Within r2SCAN+rVV10, Cd incorporated on the Bi sublattice in a sheet of Bi2Sb2S3Te3 (1 in 4) (remark: doubtful: it includes the strain energy of another functional's geometry) is found to have a substitution energy of -0.03 eV.
tetragonal Zn3AuSr (space group I4mm) was studied in DFT-PBEsol, where its elastic constant C33 equals 91.84 GPa, its elastic constant C44 equals 27.12 GPa, its Poisson's ratio (Hill average) equals 0.362, its longitudinal speed of sound in a polycrystal equals 3.407 km/s, its transverse speed of sound in a polycrystal equals 1.583 km/s and its elastic Debye temperature equals 195.1 K.
hexagonal Hf5Ge3 (space group P63/mcm) was studied in DFT (r2SCAN), where its density of states within about 0.4 eV of the Fermi level equals 0.458 states/eV per atom.
Within EV93, the (001) surface of Cd3O2Cl2 (space group P21/c) (8.9 Å film) is found to have an ionization potential of 5.93 eV.
Within r2SCAN+rVV10, monoclinic ordered Co3Al1.5Ga2.5 (space group Pm) (remark: doubtful: it includes the strain energy of another functional's geometry) is found to have a formation energy of -0.27 eV/atom.
Neutral interstitial Y in tetragonal Y2SrF8 (space group P4/mmm) (33-atom cell) was studied in DFT-PBEsol, where its net spin moment of the cell equals 1 μB and its largest spin moment on one atom equals 0.131 μB.
A neutral O interstitial in monoclinic CdCaI4 (space group C2/m) (36-atom cell, from the pure elements) was studied in rev-vdW-DF2 (remark: doubtful: it includes the strain energy of another functional's geometry), where its formation energy equals -0.79 eV.
Within DFT-PBEsol, a neutral N-site vacancy (site 4 of 6) in trigonal AlIn2N3 (space group P3m1) (36-atom cell, from the pure elements) is found to have a formation energy of 2.09 eV.
Within DFT-PBEsol, the (10-10) surface of kotulskite (PdTe) (space group P63/mmc) (14.4 Å film) is found to have a work function of 4.83 eV.
Within PET-OMat-S (machine-learned potential), tetragonal NiRhFeMo (space group I-4m2) is found to have a lowest optical phonon at the zone centre (negative if imaginary) of 169.3 cm⁻¹.
Heusler SnPd2Dy was studied in MS-B86bl, where its density of states within about 0.2 eV of the Fermi level equals 2.155 states/eV per atom, its mean Fermi velocity equals 1.305 10⁵ m/s, its spin polarisation near the Fermi level equals -77.96 % and its largest spin moment on one atom equals 4.651 μB. As measured, SnPd2Dy (Fm-3m) has an ordered moment of 6.7 μB (L2_1 (Heusler), for Dy).
Within DFT (r2SCAN), As incorporated on the S sublattice (site 2 of 4) in trigonal SnMo3S4Se4 (space group P3m1) (1 in 12) (remark: doubtful: it includes the strain energy of another functional's geometry) is found to have a substitution energy of 1.51 eV.
tetragonal TcCsO4(001) (13.9 Å film) was studied in hybrid DFT (HSE06), where its computed band gap equals 5.28 eV.
Within r2SCAN+SOC, S substituting for N in Zr4RuN2 (space group Cmcm) (1 in 8) (remark: doubtful: it includes the strain energy of another functional's geometry) is found to have a substitution energy of 0.88 eV.
Within rVV10, monoclinic ReMoS3Se (space group Cm) (remark: doubtful: the average over energy may be far from the value at the Fermi level itself, and can even change the other way) is found to have a density of states within about 0.4 eV of the Fermi level of 0.465 states/eV per atom.
Within DFT (LDA), rhombohedral ZrSnBr6 (space group R-3) (remark: doubtful: it includes the strain energy of another functional's geometry) is found to have a formation energy of -1.43 eV/atom.
Within DFT-PBEsol, trigonal Ni5Co3Ru2 (space group P3m1) is found to have a density of states within about 0.4 eV of the Fermi level of 1.270 states/eV per atom, a spin polarisation near the Fermi level of -37.87 % and a largest spin moment on one atom of 1.774 μB.
Within DFT-PBEsol, rhombohedral InPd4Sc2Y(10-10) (space group R-3m) (6.7 Å film) is found to have a density of states within about 0.2 eV of the Fermi level of 0.748 states/eV per atom.
Ti substituting for Si in Ta2Si (space group I4/mcm) (1 in 8) was studied in DFT (r2SCAN), where its lattice constant a equals 6.204 Å, its lattice constant c equals 5.083 Å, its mean distance from the doped site to its 10 nearest neighbours equals 2.652 Å and its change in volume per atom equals 1.829 %.
Within DFT-PBEsol, Fe incorporated on the Pt sublattice (13-fold site) in orthorhombic PdPt2Ge (space group Fmmm) (1 in 16) is found to have a density of states within about 0.4 eV of the Fermi level of 0.417 states/eV per atom, a spin polarisation near the Fermi level of -22.47 %, a net spin moment of the cell of 2.579 μB and a largest spin moment on one atom of 2.581 μB.
Within hybrid DFT (HSE06), Nb incorporated on the In sublattice in thortveitite-type In2Ge2O7 (space group C2/m) (1 in 6) is found to have a substitution energy of -0.81 eV.
Within hybrid DFT (HSE06), In13Bi3 (space group Amm2) is found to have a density of states within about 0.4 eV of the Fermi level of 0.428 states/eV per atom.
Within GW (G0W0@r2SCAN), a neutral Te vacancy (next to 2 Cd and 2 Hg) in Cd2HgSeTe2 (space group Cm) (36-atom cell) is found to have a computed widest gap near the Fermi level of 1.355 eV and a computed gap between filled and empty levels of 1.355 eV.
Within PBEsol+SOC, I substituting for S (site 1 of 4) in SeS2 (space group P1) (6.25% I) is found to have a net spin moment of the cell of 0.996 μB, a largest spin moment on one atom of 0.325 μB and a largest orbital moment on one atom, in size of 0.008 μB.